{"compound": "methylated amorphous SiO2 (a model of SiOCH), with 2.8 Si-CH3 and 1.4 OH per nm²", "system": "reaction Mo(C6H6)2 → Mo(C6H6)* + C6H6, 1.45 nm² cell", "method": "ωB97M-V//r2SCAN+rVV10", "remark": "r2SCAN+rVV10 missed its lab check on barriers; a lower path may exist; a structure isn't fully relaxed; from a constrained structure, not a true saddle; one patch of a glass that a learned potential made; the slab may have a lower form", "apparent barrier (transition state vs. separated reactants) [eV]": 0.77}
{"compound": "hydrogenated silicon nitride glass (SiN:H, H atomic fraction 20%) represented by Si44N62H26", "system": "reaction Si-H + HBr → Si-Br + H2 of one molecule with one Si-H bond, one typical site, r(Si–H) = 1.47 Å, CN of attacked Si = 1 H + 3 N, CN of leaving H = 1 Si", "method": "rev-vdW-DF2 on r2SCAN+rVV10 geometries", "remark": "barely checked against measurements; the glass is a bond-switching model; probably about 0.2 eV too low, to judge by coupled cluster on molecules; the highest of 2 saddles", "saddle-point energy (isolated molecule + pristine glass taken as zero) [eV]": 1.30, "transition-state energy above the molecule's lowest state beside the bond [eV]": 0.73}
{"compound": "OH-terminated amorphous HfO2 (6.7 OH nm⁻²)", "system": "reaction O-H* + HfCl4 → O-HfCl3* + HCl at a full inhibitor layer of acetylacetone (enol) (bound by Hacac + OH* → C5H7O2* + H2O; 3.3 per nm²), lateral cell area: 1.19 nm²", "method": "optB88-vdW//r2SCAN+rVV10", "remark": "not checked against measurements; one patch of a glass that a learned potential made; the top may be a constrained point on the way into the layer", "apparent barrier (transition state vs. separated reactants) [eV]": 0.20, "increase in TS energy caused by the inhibitor, relative to the uninhibited surface, each at its best site [eV]": 1.69}
{"compound": "clean (111) facet of Cu", "system": "reaction Ru(EtCp)2 → C14H17Ru* + H* (by C-H scission; Ru(EtCp)2 = bis(ethylcyclopentadienyl)ruthenium) at a full inhibitor layer of iodoethane (bound by EtI → C2H5* + I*; 2.7 per nm²), lateral cell area: 1.48 nm²", "method": "rev-vdW-DF2//r2SCAN+rVV10", "remark": "not checked against measurements", "apparent barrier (transition state vs. separated reactants) [eV]": 1.28, "activation energy from the adsorbed state [eV]": 1.93, "increase in TS energy caused by the inhibitor, relative to the uninhibited surface, each at its best site [eV]": 0.94, "reaction energy from the separated reactants to the adsorbed products [eV]": 0.98}
{"compound": "clean (110) facet of W", "system": "reaction SiH3(NSi2H6) → SiH2(NSi2H6)* + H* at a full inhibitor layer of (dimethylamino)trimethylsilane (bound by SiMe3(NMe2) → SiC5H14N* + ½ H2; 2.0 per nm²), less one molecule per cell,, lateral cell area: 1.48 nm²", "method": "r2SCAN+rVV10", "remark": "not checked against measurements", "apparent barrier (transition state vs. separated reactants) [eV]": -6.79, "activation energy from the adsorbed state [eV]": 0.08, "increase in TS energy caused by the inhibitor, relative to the uninhibited surface, each at its best site [eV]": 0.13, "reaction energy from the separated reactants to the adsorbed products [eV]": -7.21}
{"compound": "bare Ru(0001)", "system": "reaction Hf(NMe2)4 → C8H23HfN4* + H* (by C-H scission; Hf(NMe2)4 = tetrakis(dimethylamido)hafnium) at a full inhibitor layer of trimethylamine (bound by NMe3 → C3H8N* + ½ H2; 3.2 per nm²), 1.57 nm² cell", "method": "r2SCAN+rVV10", "remark": "not checked against measurements", "apparent barrier (transition state vs. separated reactants) [eV]": 0.48, "activation energy from the adsorbed state [eV]": 1.29, "increase in TS energy caused by the inhibitor, relative to the uninhibited surface, each at its best site [eV]": 4.05, "reaction energy from the separated reactants to the adsorbed products [eV]": -0.17}
{"compound": "pristine (100) surface of TiN", "system": "reaction Mo(MeCp)(CO)2(NO) → O* + C8H7MoNO2* (Mo(MeCp)(CO)2(NO) = dicarbonyl(methylcyclopentadienyl)(nitrosyl)molybdenum) at a full inhibitor layer of bis(dimethylamino)dimethylsilane (bound by SiMe2(NMe2)2 → SiC4H12N* + C2H6N*; 1.1 per nm²), less one molecule per cell,, lateral cell area: 1.78 nm²", "method": "rev-vdW-DF2//r2SCAN+rVV10", "remark": "not checked against measurements; an unconfirmed saddle; its electronic state is in doubt", "apparent barrier (transition state vs. separated reactants) [eV]": -1.81, "activation energy from the adsorbed state [eV]": 0.59, "increase in TS energy caused by the inhibitor, relative to the uninhibited surface, each at its best site [eV]": -0.06}
{"compound": "OH-terminated amorphous Al2O3 (7.2 OH nm⁻²)", "system": "reaction O-[C6H15Si]* + MoCl5 → O-MoCl4* + [C6H15Si]Cl at a full inhibitor layer of butyl(dimethylamino)dimethylsilane (bound by SiMe2(nBu)(NMe2) + H* → SiC6H15* + C2H7N; 2.7 per nm²), less one molecule per cell,, lateral cell area: 1.11 nm²", "method": "r2SCAN+rVV10", "remark": "not checked against measurements; from a constrained structure, not a true saddle; one patch of a glass that a learned potential made; the reference layer relaxed to a lower form; the slab has a lower form; the true top may be higher", "apparent barrier (transition state vs. separated reactants) [eV]": 0.45, "activation energy from the adsorbed state [eV]": 1.68}
{"compound": "non-crystalline Si3N4 with 4.3 surface NH2 and 4.3 surface NH per square nanometer", "system": "reaction N-H* + Ru(tmm)(CO)3 → N-Ru(CO)3(tmm·H)* (Ru(tmm)(CO)3 = tricarbonyl(trimethylenemethane)ruthenium) at a full inhibitor layer of butanoic acid (bound by nPrCOOH + NH2* → C4H7O2* + NH3; 4.3 per nm²), lateral cell area: 1.16 nm²", "method": "HSE06-D3(BJ)//r2SCAN+rVV10", "remark": "not checked against measurements; from a constrained structure, not a true saddle; its edge-sharing tetrahedra may be unusually reactive; one patch of a glass that a learned potential made; the slab has a lower form; the true top may be higher", "apparent barrier (transition state vs. separated reactants) [eV]": 2.11, "activation energy from the adsorbed state [eV]": 2.75, "increase in TS energy caused by the inhibitor, relative to the uninhibited surface, each at its best site [eV]": 1.76}
{"compound": "hydroxylated monoclinic ZrO2(-111) with 4.5 bridging OH nm⁻²", "system": "reaction Ru(tmm)(CO)3 → Ru(tmm)(CO)2* + CO (Ru(tmm)(CO)3 = tricarbonyl(trimethylenemethane)ruthenium) at a full inhibitor layer of aniline (bound by aniline + OH* → C6H6N* + H2O; 2.3 per nm²), lateral cell area: 1.33 nm²", "method": "optB88-vdW//r2SCAN+rVV10", "remark": "not checked against measurements", "apparent barrier (transition state vs. separated reactants) [eV]": 1.03, "activation energy from the adsorbed state [eV]": 2.02, "increase in TS energy caused by the inhibitor, relative to the uninhibited surface, each at its best site [eV]": 0.40, "reaction energy from the separated reactants to the adsorbed products [eV]": 0.70}
{"compound": "a-WO3 surface (4.1 OH nm⁻²) representing the native oxide of tungsten", "system": "reaction O-H* + HfCl4 → O-HfCl3* + HCl at a full inhibitor layer of acetic acid (bound by AcOH + OH* → C2H3O2* + H2O; 3.4 per nm²), lateral cell area: 1.46 nm²", "method": "optB88-vdW//r2SCAN+rVV10", "remark": "not checked against measurements; from a constrained structure, not a true saddle; one patch of a glass that a learned potential made", "apparent barrier (transition state vs. separated reactants) [eV]": 0.24, "activation energy from the adsorbed state [eV]": 1.67, "increase in TS energy caused by the inhibitor, relative to the uninhibited surface, each at its best site [eV]": 1.03}
{"compound": "OH-terminated amorphous TiO2 (4.1 OH nm⁻²)", "system": "reaction MoCl5 → MoCl4* + Cl* at a full inhibitor layer of acetylacetone (enol) (bound by Hacac + OH* → C5H7O2* + H2O; 2.0 per nm²), lateral cell area: 1.46 nm²", "method": "r2SCAN+rVV10", "remark": "not checked against measurements; from a constrained structure, not a true saddle; one patch of a glass that a learned potential made; the top may be a constrained point on the way into the layer", "apparent barrier (transition state vs. separated reactants) [eV]": -0.80, "increase in TS energy caused by the inhibitor, relative to the uninhibited surface, each at its best site [eV]": 0.61}
{"compound": "disordered RuO2 layer on Ru(0001), with 3.8 OH per nm² (a model of ruthenium's native oxide)", "system": "reaction Hf(NMe2)4 → C8H23HfN4* + H* (by C-H scission; Hf(NMe2)4 = tetrakis(dimethylamido)hafnium) at a full inhibitor layer of acetic acid (bound by AcOH + OH* → C2H3O2* + H2O; 3.8 per nm²), 1.57 nm² cell", "method": "r2SCAN+rVV10", "remark": "not checked against measurements; one patch of a glass that a learned potential made", "apparent barrier (transition state vs. separated reactants) [eV]": -0.09, "activation energy from the adsorbed state [eV]": 1.35, "increase in TS energy caused by the inhibitor, relative to the uninhibited surface, each at its best site [eV]": 2.22}